C11H18N2O2 [P-1] by r2SCAN+rVV10 shifted to the HSE06 gap → long-wavelength refractive index 1.62, ε∞ 2.62, real refractive index (589 nm) 1.63, zero-frequency electronic birefringence Δn(0) 0.082, optical birefringence at 589 nm 0.089, Abbe number (νd) 58
BaRu2O6 [Pbam] by DFT-r2SCAN → energy offset ΔE to the next same-spin valence band 0.00 eV
Sr2MgPd3Sn4 [P-4m2] by DFT-r2SCAN → absorption cross section per unit volume of a small sphere in water from 400 to 700 nm 33 μm²/μm³, absorption cross section per unit volume of a small sphere in water from 700 to 1350 nm 5.6 μm²/μm³
ScNi5B2 [Immm] by DFT-r2SCAN (remark: metallic, and in good metals electrons carry most of the heat) → bulk/shear modulus ratio 2.22, longitudinal sound velocity 6.89 km/s, sound velocity vT (shear mode) 3.66 km/s, mean sound speed 4.09 km/s, Debye temperature θD 557 K, κph,min 1.7 W/(m·K)